DFT results

Compound; Space group; Theory; Remark; Result
CaYCo₄P₄; P4/mmm; r2SCAN meta-GGA; metallic, and in good metals electrons carry most of the heat; "bulk modulus divided by modulus of rigidity 1.28; compressional wave velocity 6.74 km s⁻¹; transverse sound velocity 4.17 km s⁻¹; vm 4.60 km s⁻¹; characteristic Debye temperature Θ 570 K; minimum lattice thermal conductivity κ_min 1.5 W/m·K"
Nb3WTe6Se2; Imm2; r²SCAN+rVV10; -; mean atomic volume 25 Å³/atom
Ca₂Ir₂In; C2/c; r2SCAN meta-GGA; -; "bare intraband plasma frequency ħω_p 2.67 eV; lowest principal unscreened plasma frequency 2.15 eV; ħω of the lowest plasmon 11.45 eV; solar absorptivity of the opaque material 51 %; luminous transmittance of a 10 nm thick film 28 %; spectral extent of optical hyperbolicity 0.00 eV"
Cr2Te2BrCl; Pmm2; r²SCAN+rVV10; -; "magnitude of CQ(Cl) 17.9 MHz; highest NQR transition frequency for Cl 9.45 MHz"
Y₂Ag₂SeS₃; Cm; r2SCAN meta-GGA; -; "modulus of rigidity (G) 31.3 GPa; elastic modulus (E) 81.5 GPa; Poisson coefficient 0.30; calculated density 5.23 g/cm³; bulk modulus 67.7 GPa; universal anisotropy index A^U 0.23"
Ca₂HfVO₆; P2₁/c; r²SCAN+U; -; "avg. Bader vol. (Ca) 11.5 Å³; avg. Bader vol. (Hf) 9.7 Å³; avg. Bader vol. (V) 6.8 Å³; avg. Bader vol. (O) 13.0 Å³"
K₂CuCl₃F; Amm2; HSE06 hybrid DFT; -; largest absolute integrated magnetization in any Cu atomic sphere 0.66 μ_B
Y2Cd3Pb3; Pmmm; r2SCAN meta-GGA; -; "Y 4d PDOS per atom integrated over occupied states 2.4; EF-referenced center of mass of the occupied Y 4d partial DOS -2.11 eV; Cd 4d PDOS per atom integrated over occupied states 10; EF-referenced center of mass of the occupied Cd 4d partial DOS -9.23 eV; Pb 6s PDOS per atom integrated over occupied states 1.7; EF-referenced center of mass of the occupied Pb 6s partial DOS -8.83 eV"
Y₃PdAl₅; P6̄2m; r2SCAN meta-GGA; -; "reflectivity (450 nm) 52 %; reflectivity (550 nm) 52 %; reflectivity (633 nm) 54 %; reflectivity (650 nm) 54 %"
HgCd₂PuO₆; P1; r²SCAN+U; -; magnetization M 0.2 μB/atom
NaC2O2; P21/c; r2SCAN meta-GGA; -; "C 2p PDOS per atom integrated over occupied states 2.2; band center ε_2p − E_VBM of occupied C states -6.31 eV; O 2p PDOS per atom integrated over occupied states 4.8; band center ε_2p − E_VBM of occupied O states -4.40 eV"
Pd6InBi; P4/mmm; r2SCAN meta-GGA; -; "avg. Bader vol. (Pd) 16.5 Å³; avg. Bader vol. (In) 14.8 Å³; avg. Bader vol. (Bi) 18.3 Å³"